* monoclinic Cu₃HgS₈ (C2/m, monoclinic): r2SCAN+rVV10 net spin moment 0.00 μB/atom
* SrBiNbO5 (Pnma): r2SCAN net spin moment 0.00 μB/atom
* orthorhombic Mn₃InAl₅ (Cmcm, orthorhombic): r2SCAN net spin moment 0.00 μB/atom
* orthorhombic YHfGe₂N₅ (Pmc2₁, orthorhombic): r2SCAN net spin moment 0.00 μB/atom